DFT results

DFT-HSE06 predicts that Hg2Ga4GeSiP8 (P2) has a maximum directional lattice thermal conductivity κ$_{lat}$ at T = 300 K (BTE with HSE06 force constants) of 9.59 W/(m K) and a fraction of bulk lattice thermal conductivity retained at a grain size of 50 nm at 300 K (HSE06) of 35 %. DFT-HSE06 gives tetragonal Be$_4$HgI$_{10}$ (I-4, #82) a maximum directional lattice thermal conductivity κ$_{lat}$ at T = 300 K (BTE with HSE06 force constants) of 0.24 W/(m K). DFT-HSE06 predicts that trigonal AsCsMoO$_8$Ti (P3, #143) (temperature: 300) has a maximum directional lattice thermal conductivity κ$_{lat}$ at T = 300 K (BTE with HSE06 force constants) of 1.15 W/(m K), an average isotopically pure lattice thermal conductivity at 300 K (BTE, HSE06) of 0.90 W/(m K), a 4ph share of the total scattering rate of heat-carrying phonons at 300 K (HSE06 phonon BTE) of 34.0 %, a MFP below which phonons contribute 50% of κ$_{lat}$ at 300 K (HSE06, BTE) of 1.6 nm, a κ$_{ph}$(300 K) along a from HSE06 Boltzmann transport calculations of 1.15 W/(m K) and a BTE-calculated LTC along the b axis at 300 K using HSE06 of 1.15 W/(m K). DFT-HSE06 gives orthorhombic La$_2$O$_5$Ti (Pnma, #62) a maximum directional lattice thermal conductivity κ$_{lat}$ at T = 300 K (BTE with HSE06 force constants) of 5.15 W/(m K). DFT-HSE06 predicts that tetragonal BaO$_{12}$Sr$_3$Ti$_4$ (I4mm, #107) has a maximum directional lattice thermal conductivity κ$_{lat}$ at T = 300 K (BTE with HSE06 force constants) of 4.81 W/(m K). DFT-HSE06 gives half-Heusler RuTeZr (temperature: 300) a maximum directional lattice thermal conductivity κ$_{lat}$ at T = 300 K (BTE with HSE06 force constants) of 21.41 W/(m K), an average isotopically pure lattice thermal conductivity at 300 K (BTE, HSE06) of 23.83 W/(m K), a 4ph share of the total scattering rate of heat-carrying phonons at 300 K (HSE06 phonon BTE) of 4.0 %, a MFP below which phonons contribute 50% of κ$_{lat}$ at 300 K (HSE06, BTE) of 56.9 nm, a κ$_{ph}$(300 K) along a from HSE06 Boltzmann transport calculations of 21.41 W/(m K) and a BTE-calculated LTC along the b axis at 300 K using HSE06 of 21.41 W/(m K). DFT-HSE06 predicts that tetragonal Cd$_2$IP (I-42d, #122) (temperature: 300) has a maximum directional lattice thermal conductivity κ$_{lat}$ at T = 300 K (BTE with HSE06 force constants) of 0.62 W/(m K), an average isotopically pure lattice thermal conductivity at 300 K (BTE, HSE06) of 0.56 W/(m K), a 4ph share of the total scattering rate of heat-carrying phonons at 300 K (HSE06 phonon BTE) of 27.4 %, a MFP below which phonons contribute 50% of κ$_{lat}$ at 300 K (HSE06, BTE) of 5.9 nm, a κ$_{ph}$(300 K) along a from HSE06 Boltzmann transport calculations of 0.52 W/(m K) and a BTE-calculated LTC along the b axis at 300 K using HSE06 of 0.52 W/(m K). DFT-HSE06 predicts that triclinic La$_4$O$_7$Se$_2$ (P-1, #2) (temperature: 300) has a maximum directional lattice thermal conductivity κ$_{lat}$ at T = 300 K (BTE with HSE06 force constants) of 1.30 W/(m K), an average isotopically pure lattice thermal conductivity at 300 K (BTE, HSE06) of 1.06 W/(m K), a 4ph share of the total scattering rate of heat-carrying phonons at 300 K (HSE06 phonon BTE) of 22.9 %, a MFP below which phonons contribute 50% of κ$_{lat}$ at 300 K (HSE06, BTE) of 7.0 nm, a κ$_{ph}$(300 K) along a from HSE06 Boltzmann transport calculations of 1.29 W/(m K) and a BTE-calculated LTC along the b axis at 300 K using HSE06 of 1.24 W/(m K). DFT-HSE06 predicts that orthorhombic Ga$_2$MgN$_4$Si (Pmn2$_1$, #31) (temperature: 300) has a maximum directional lattice thermal conductivity κ$_{lat}$ at T = 300 K (BTE with HSE06 force constants) of 82.27 W/(m K), an average isotopically pure lattice thermal conductivity at 300 K (BTE, HSE06) of 80.41 W/(m K), a 4ph share of the total scattering rate of heat-carrying phonons at 300 K (HSE06 phonon BTE) of 2.0 %, a MFP below which phonons contribute 50% of κ$_{lat}$ at 300 K (HSE06, BTE) of 435.1 nm, a κ$_{ph}$(300 K) along a from HSE06 Boltzmann transport calculations of 82.27 W/(m K) and a BTE-calculated LTC along the b axis at 300 K using HSE06 of 71.79 W/(m K). DFT-HSE06 predicts that cubic nickel oxide (Fm-3m, #225) (temperature: 300) (remark: without scattering by spins) has a maximum directional lattice thermal conductivity κ$_{lat}$ at T = 300 K (BTE with HSE06 force constants) of 40.03 W/(m K), an average isotopically pure lattice thermal conductivity at 300 K (BTE, HSE06) of 41.44 W/(m K), a κ$_{ph}$(300 K) along a from HSE06 Boltzmann transport calculations of 40.03 W/(m K), a BTE-calculated LTC along the b axis at 300 K using HSE06 of 40.03 W/(m K) and a HSE06 lattice thermal conductivity κ$_{lat}$ in the c direction at 300 K from the phonon Boltzmann equation of 40.03 W/(m K). Measurements on it find a thermal conductivity of 20 W/(m K) (ceramic, 300 K, 11.5% porosity) and a thermal conductivity of 0.4 W/(cm K) (273 K). DFT-HSE06 predicts that AlSi3C3N (P3m1) (temperature: 300) has a maximum directional lattice thermal conductivity κ$_{lat}$ at T = 300 K (BTE with HSE06 force constants) of 370.94 W/(m K), an average isotopically pure lattice thermal conductivity at 300 K (BTE, HSE06) of 345.67 W/(m K), a 4ph share of the total scattering rate of heat-carrying phonons at 300 K (HSE06 phonon BTE) of 1.4 %, a MFP below which phonons contribute 50% of κ$_{lat}$ at 300 K (HSE06, BTE) of 552.2 nm, a κ$_{ph}$(300 K) along a from HSE06 Boltzmann transport calculations of 370.94 W/(m K) and a BTE-calculated LTC along the b axis at 300 K using HSE06 of 370.94 W/(m K). DFT-HSE06 predicts that orthorhombic Br$_5$ILu$_2$ (Fdd2, #43) (temperature: 300) has a maximum directional lattice thermal conductivity κ$_{lat}$ at T = 300 K (BTE with HSE06 force constants) of 0.83 W/(m K), an average isotopically pure lattice thermal conductivity at 300 K (BTE, HSE06) of 0.61 W/(m K), a 4ph share of the total scattering rate of heat-carrying phonons at 300 K (HSE06 phonon BTE) of 24.7 %, a MFP below which phonons contribute 50% of κ$_{lat}$ at 300 K (HSE06, BTE) of 14.8 nm, a κ$_{ph}$(300 K) along a from HSE06 Boltzmann transport calculations of 0.66 W/(m K) and a BTE-calculated LTC along the b axis at 300 K using HSE06 of 0.83 W/(m K).